DFT results

tetragonal AlSi3 (space group #122) | r2SCAN meta-GGA | crystallographic density Dx 2.13 g/cc | energy relative to competing phases 239 meV per atom | cohesive energy Ec 4.16 eV/atom | electronic density of states at the Fermi level N(EF) 0.52 per eV per atom
cubic ReOsBaNaO6 (space group #216) | HSE06 hybrid DFT | Young's modulus calculated with HSE06 268 GPa | shear modulus (HSE06) 104 GPa | bulk modulus (K) 210 GPa
tetragonal ScGe3As5 (space group #129) | r2SCAN+rVV10 | crystallographic density Dx 5.84 g/cc | energy relative to competing phases 148 meV per atom | cohesive energy Ec 3.78 eV/atom | electronic density of states at the Fermi level N(EF) 0.28 per eV per atom
AgCu2AsS4 (space group Pmn21) | HSE06 hybrid DFT | calculated minimum direct band gap 1.31 eV
MgCoSiO4 (space group Pnma) | r2SCAN+U | B0 141 GPa
RuSe2 (space group Pa-3), (110) surface | r2SCAN+rVV10 | surface energy per unit area 1.63 J/m^2
Sr2YSnN3 (space group P21/m) | r2SCAN meta-GGA | formation enthalpy -1.01 eV/atom
monoclinic ZrPt2Se4 (space group #12) | r2SCAN+rVV10 | crystallographic density Dx 8.67 g/cc | energy relative to competing phases 152 meV per atom | cohesive energy Ec 4.90 eV/atom | electronic density of states at the Fermi level N(EF) 0.27 per eV per atom
tetragonal PdCr4 (space group #139), (105) surface | r2SCAN+rVV10 | surface energy per unit area 2.36 J/m^2
trigonal Ni9N (space group #149) | r2SCAN meta-GGA | crystallographic density Dx 8.83 g/cc | energy relative to competing phases 42 meV per atom | cohesive energy Ec 4.63 eV/atom | electronic density of states at the Fermi level N(EF) 0.98 per eV per atom
orthorhombic Zr3N4 (space group #63) | HSE06 hybrid DFT | calculated electronic band gap 0.71 eV [experiment: Zr3N4 (cubic Th3P4 type, I-43d): band gap = 1.6 eV (direct; spectroscopy combined with theory, soft X-ray spectroscopy)]
triclinic SnIn2O5 (space group #1) | r2SCAN+rVV10 | calculated minimum direct band gap 1.82 eV
TiV2C (space group P4/nmm) | r2SCAN meta-GGA | cell volume per atom 12.2 Å³ per atom
tetragonal Zn2Mn (space group #139), (103) surface | r2SCAN meta-GGA | surface energy per unit area 1.14 J/m^2
SrRh2Se4 (space group Pnma) | r2SCAN+rVV10 | formation enthalpy -1.00 eV/atom
hexagonal Os3TaZr3Si2 (space group #189) | r2SCAN meta-GGA | crystallographic density Dx 11.75 g/cc | cohesive energy Ec 7.24 eV/atom | electronic density of states at the Fermi level N(EF) 0.622 per eV per atom
hexagonal Mg3YAsP2 (space group #186) | r2SCAN+rVV10 | crystallographic density Dx 3.14 g/cc | energy relative to competing phases 47 meV per atom | cohesive energy Ec 3.91 eV/atom
Ba2MnO3 (space group C2/c) | r2SCAN+U | crystallographic density Dx 5.86 g/cc | energy relative to competing phases -20 meV per atom
CaIrO3-type Al2O3 (space group Cmcm) | r2SCAN meta-GGA | crystallographic density Dx 4.14 g/cc | energy relative to competing phases 294 meV per atom | cohesive energy Ec 6.16 eV/atom [experiment: Al2O3 (hexagonal, R-3c): cohesive energy = 6.342 eV per atom (0 K); Al2O3 (phase not stated): density = 3.98 g/cm³ (single crystal, whisker)]
monoclinic InFeCuO4 (space group #10) | r2SCAN+U+rVV10 | cell volume per atom 11.6 Å³ per atom
monoclinic VLa2Te4 (space group #11) | r2SCAN+rVV10 | cell volume per atom 31.0 Å³ per atom
monoclinic Pd7Ni2Te (space group #12), double counting: fixed, bands: pbesol, kelvin: 600 | PBEsol+DMFT at 600 K with a fixed double counting | percentage of magnetic-ion-derived states at the poorer edge of the DMFT gap Eg, reported as 0 if Eg is zero or set by a wide band 0.00 %
Cu2VO5 (space group Pnma) | r2SCAN meta-GGA | cell volume per atom 11.8 Å³ per atom
TiPd5Se (space group P4/mmm), double counting: fixed, bands: r2scan, kelvin: 600 | r2SCAN+DMFT at 600 K with a fixed double counting, paramagnetic | paramagnetic DMFT band gap 0.0 eV | mass enhancement m*/m from DFT+DMFT 1.08 | DMFT Sommerfeld coefficient Cel/T per formula unit 6.7 mJ/(mol K²) | largest dynamically screened local magnetic moment along a single axis in the paramagnetic phase (DMFT) 0.07 μ_B | largest DMFT instantaneous local moment m_inst along the spin quantisation axis 1.52 μ_B
monoclinic V2O3, gap: own, wavelength: 589, thickness: 500 | r2SCAN+U with independent particles and r2SCAN+U's gap, at long wavelengths | long-wavelength refractive index (IPA) 2.77 | independent-particle birefringence Δn in the long-wavelength limit 0.513
AgScS2 (space group I41md) | HSE06 hybrid DFT | calculated electronic band gap 1.52 eV
triclinic MnHoPS (space group #2) | r2SCAN+rVV10 | crystallographic density Dx 5.85 g/cc | energy relative to competing phases 76 meV per atom | electronic density of states at the Fermi level N(EF) 0.12 per eV per atom
trigonal ZrGaSc2CaN5 (space group #156) | r2SCAN meta-GGA | crystallographic density Dx 4.89 g/cc | energy relative to competing phases 77 meV per atom | cohesive energy Ec 5.89 eV/atom
hexagonal VSe (space group #194) | r2SCAN+rVV10 | crystallographic density Dx 5.94 g/cc | cohesive energy Ec 4.88 eV/atom
monoclinic GeAs2S5 (space group #13) | r2SCAN+rVV10 | crystallographic density Dx 3.31 g/cc | energy relative to competing phases 36 meV per atom | cohesive energy Ec 3.42 eV/atom
tetragonal PdFe2Si2 (space group #139), spin-restricted | r2SCAN meta-GGA | crystallographic density Dx 7.06 g/cc | cohesive energy Ec 4.39 eV/atom | electronic density of states at the Fermi level N(EF) 1.227 per eV per atom
monoclinic FeMn2V3 (space group #6) | r2SCAN meta-GGA | formation enthalpy 0.00 eV/atom